First-principles data

crystal; space group; case; functional; r²SCAN adsorption energy E_ads of molecularly adsorbed NH3 [eV]
GaY3SrS3(100) slab; Pm-3m; -; r²SCAN; -0.93
NiAs-type TiSb; P63/mmc; (10-10) surface; r²SCAN; -1.23
Ba4As2Br; R-3m; (0001) surface; r²SCAN; -0.59
BiAl4Sb3(102) slab; I-42m; -; r²SCAN; -1.50